Simulation summary

formula	space group	case	functional	remark	result
zinc-blende GeSn	-	-	PBEsol	-	density of states at the Fermi energy 0.041 states/eV per atom
monoclinic Ge<sub>2</sub>NiRu	P2<sub>1</sub>	+1% equibiaxial strain in (010)	PBE	-	density of states at the Fermi energy 0.158 states/eV per atom; strain energy per atom 1.862 meV/atom; ⟨σ<sub>∥</sub>⟩ (tension positive) 2.110 GPa
trigonal BrMn<sub>2</sub>P	P3m1	-	rVV10	-	density of states at the Fermi energy 0.499 states/eV per atom; mean magnitude of the group velocity on the Fermi surface 1.855 10⁵ m/s; spin polarization around the Fermi energy -35.27 %; highest spin magnetic moment among all atomic sites 3.381 Bohr magnetons
Pb2ZnH6	I4/mmm	-	PBE	-	density of states at the Fermi energy 0.144 states/eV per atom
tetragonal O<sub>6</sub>ReW	P4/mmm	3 GPa	revTPSS	-	density of states at the Fermi energy 0.163 states/eV per atom
tetragonal GeMoSi<sub>3</sub>W	P4mm	-	LDA+SOC	-	density of states at the Fermi energy 0.109 states/eV per atom
tetragonal BaNb<sub>2</sub>O<sub>6</sub>Sr	P4/mmm	-	PBEsol	-	density of states at the Fermi energy 0.247 states/eV per atom
rhombohedral NZr<sub>3</sub>	R-3c	-0.75% equibiaxial strain in (0001)	r2SCAN	-	density of states at the Fermi energy 0.769 states/eV per atom; strain energy per atom 1.735 meV/atom; ⟨σ<sub>∥</sub>⟩ (tension positive) -1.978 GPa
Nb	-	-	RPBE	-	density of states at the Fermi energy 1.578 states/eV per atom; mean magnitude of the group velocity on the Fermi surface 5.643 10⁵ m/s
ScGe2InTe5	P3m1	-0.5% biaxial strain in the (0001) plane	PBE	-	density of states at the Fermi energy 0.154 states/eV per atom
Pb2ZrTaO6	Fm-3m	on the lattice of Pb2TaTiO6	PBEsol	-	density of states at the Fermi energy 0.391 states/eV per atom
tetragonal CFe<sub>4</sub>SnTi<sub>2</sub>	P4/mmm	10 GPa	PBEsol	-	density of states at the Fermi energy 0.192 states/eV per atom
trigonal BIn<sub>2</sub>OZr<sub>4</sub>	P-3m1	in the unit cell of Ti<sub>4</sub>In<sub>2</sub>BO	AM05	-	density of states at the Fermi energy 0.491 states/eV per atom
cubic CaGa<sub>5</sub>	F-43m	1 GPa	r²SCAN+D3(BJ)	-	density of states at the Fermi energy 0.568 states/eV per atom
tetragonal Ca<sub>2</sub>MnO<sub>6</sub>Ti	P4/mmm	-	PBE	not the ground state	density of states at the Fermi energy 0.061 states/eV per atom; spin polarization around the Fermi energy 91.16 %; highest spin magnetic moment among all atomic sites 2.557 Bohr magnetons
TiN	P63/mmc	-	PBEsol	-	density of states at the Fermi energy 0.593 states/eV per atom